{"compound": "AlEt3 adsorbed on bare monoclinic HfO2(-111)", "system": "adsorbed without dissociation, 0.76/nm²", "method": "r2SCAN+rVV10", "closest bonding distance of adsorbate C to surface Hf [Å]": 2.63, "closest bonding distance of adsorbate Al to surface O [Å]": 1.78, "maximum change in Al–C bond length upon adsorption [Å]": 0.144, "maximum change in C–H bond length upon adsorption [Å]": 0.010}
{"compound": "CHNH on the Hf/N-terminated (100) surface of HfN", "method": "rev-vdW-DF2", "remark": "the program warned about an electronic state", "shortest interfacial C–Hf bond, adsorbate C to surface Hf [Å]": 2.33, "shortest interfacial N–Hf bond, adsorbate N to surface Hf [Å]": 2.27, "carbon–hydrogen bond length in the adsorbate [Å]": 1.11, "carbon–nitrogen bond length in the adsorbate [Å]": 1.33, "nitrogen–hydrogen bond length in the adsorbate [Å]": 1.03}